Formula; System; Method; Zn-O distance (bond to the leaving group) [Å]
first intermediate in the aqueous cleavage of the Zn-O bond of Zn(OH)(H2O)2-OSn(OH)3 (a cluster model of an oxide of In, Ga, Zn or Sn, such as IGZO or ITO) by oxalic acid; "3 further explicit waters, etchant at 1 mol/L, a path on which the metal first binds the new group; at this point: with the bond whole and a new group other than water on the metal"; B3LYP-D4/C-PCM; 2.016